Simulation summary

ordered CaHf$_{0.5}$Zr$_{0.5}$As$_2$ (P2/m, No. 10) / LAK / density of states within about 0.2 eV of the Fermi level 0.098 states/eV per atom
Ti$_3$NbCN$_3$ (P4/mmm, No. 123) / hybrid DFT (HSE06) (remark: without LO-TO splitting) / highest zone-center phonon frequency 677 cm⁻¹
Ca2C4N4SeS3 (P1) / MACE-MPA-0+D3(BJ) (machine-learned potential) / shear modulus (Hill average) 12.34 GPa / Young's modulus (Hill average) 32.25 GPa / highest zone-centre vibration of the computed cell 2070 cm⁻¹ / Poisson's ratio (Hill average) 0.306 / longitudinal speed of sound in a polycrystal 4.301 km/s / transverse speed of sound in a polycrystal 2.273 km/s
YCuSnSe$_2$S (Cc, No. 9) / DFT (PBEsol) (remark: doubtful) / mean electronic relative permittivity 11.81 / long-wavelength refractive index (mean over directions) 3.437
MgV$_2$Cl$_6$ (C2/m, No. 12) / DFT (LDA) (remark: not the ground state) / largest spin moment on one atom 2.598 μB
CoInSn$_4$ (P4/mmm, No. 123) / DFT (PBEsol) / Drude plasma energy (mean over directions) 4.817 eV / Drude plasma energy (in the basal plane) 4.888 eV / Drude plasma energy (along c) 4.674 eV / resistivity times mean free path, ρλ (mean over directions) 13.20 10⁻¹⁶ Ω m² / resistivity times mean free path, ρλ (in the basal plane) 13.59 10⁻¹⁶ Ω m² / resistivity times mean free path, ρλ (along c) 12.50 10⁻¹⁶ Ω m²
CuGa$_2$S$_3$Br (Cm, No. 8) / DFT (r2SCAN) (remark: doubtful) / static dielectric constant 8.2
LiCdAs (P6$_3$mc, No. 186) / PET-OMAD-S (machine-learned potential) / shear modulus (Hill average) 22.99 GPa / Young's modulus (Hill average) 59.55 GPa / elastic constant C11 90.22 GPa / elastic constant C12 46.59 GPa / elastic constant C13 23.33 GPa / elastic constant C33 76.32 GPa